Simulation summary

Crystal  Space group  Case  Method  Remark  Formation energy from the elements [eV per atom]  observed
IrCo2NiSi4  Pm  -  PBEsol  -  -0.65  -
corundum-type indium oxide  R-3c  -  r²SCAN  -  -1.86  formation enthalpy -925.92 kJ/mol (α, 298 K)
Al8P7As  Cm  -  PBEsol  -  -0.27  -
AgInGa2  C2/m  -  AM05  -  0.02  -
ordered Nb0.5Ta0.5C  P4/mmm  -  PET-OMAD-S (machine-learned potential)  -  -0.66  -
CuBiOCl2  Cmcm  -  rev-vdW-DF2  -  -0.89  -
HfNbGe2O8  I-4  -  PBE  -  -2.23  -
Sr2CrGeO6  Fm-3m  -  r²SCAN  -  -2.57  -
Ti2VS2Se4  P3m1  -  PBE+D3(BJ)  -  -1.07  -
CdSb2SnS6  -  2D sheet  optB88-vdW  -  -0.17  -
ScCl3 (scandium chloride)  P63/m  -  MACE-MPA-0 (machine-learned potential)  doubtful: it relaxed to a cell whose proportions differ from the given one's by over 8%  -2.19  ScCl3 (R-3): formation enthalpy -925.1 kJ/mol (298 K)
NbMo3S8  P-6m2  -  rev-vdW-DF2  -  -1.07  -
SbAlO3  P4mm  -  r²SCAN  doubtful: it includes the strain energy of another functional's geometry  -2.25  -
RuCoPtNi  Pmmm  -  PBE  not the ground state; doubtful: it includes the strain energy of another functional's geometry  0.12  -
Cs2AgBiI6 (cesium silver bismuth iodide)  P4/mmm  -  PET-OMAD-S (machine-learned potential)  -  -0.95  -
Ca3MgO4  P4/mmm  -  r²SCAN  -  -3.07  -
MgHgSe10  C2/m  -  PBE+D3(BJ)  -  -0.03  -
Ga2AlPAs2  I-4m2  -  PBE  -  -0.41  -
ordered Ga0.8Al0.2N  I-4  -  MACE-MPA-0 (machine-learned potential)  -  -0.71  -
PbSrTi2O6  P4mm  -  r²SCAN  -  -2.99  -
AgCu5Al2  R-3m  -  PET-OMat-S (machine-learned potential)  -  -0.12  -
KAg2SbS4  I-42m  -  vdW-DF-C09  doubtful: it relaxed to a cell whose proportions differ from the given one's by over 8%  -0.47  -
WSiC2  P-4m2  -  PBEsol  -  0.46  -
Ni3SSe2  Cmcm  -  PBEsol  doubtful: it includes the strain energy of another functional's geometry  -0.19  -
Hf3GeO8  Pmmm  -  PBEsol  -  -3.11  -
CaHBr  P63/mmc  -  SCAN  -  -1.53  -
rock-salt scandium arsenide  Fm-3m  -  PBEsol  -  -1.42  formation enthalpy -268 kJ/mol (298 K)
NbWMo2S8  Cm  -  vdW-DF-cx  doubtful: it includes the strain energy of another functional's geometry  -1.06  -
ScCuOTe  Pmm2  -  PBEsol  -  -1.42  -
LiCaTiH6  F-43m  -  PET-OMat-S (machine-learned potential)  -  -0.20  -
Ga2Sn  P63/mmc  -  revTPSS  -  -0.02  -
NbZn2  Fd-3m  -  SevenNet-l3i5 (machine-learned potential)  -  -0.17  -